Calculated properties

1. amorphous-phase InGaZnO4, O atom (neighbours Zn at 1.97 Å (which has 5 O), Zn at 2.00 Å (4 O), Zn at 2.05 Å (4 O), In at 2.07 Å (5 O); 2.44 Å from the defect) at interstitial H (charge -1; as H on metal; nearest metals Zn at 1.6 Å, Zn at 1.8 Å, In at 2.7 Å, In at 2.7 Å and Zn at 3.2 Å): LAK on r²SCAN geometries (remark: such values missed their lab check; a learned potential made the glass; usually not the lowest form at this charge; includes a lasting rearrangement of the glass) quadrupole coupling C_Q of ¹⁷O -2.38 MHz, field-gradient asymmetry η 0.55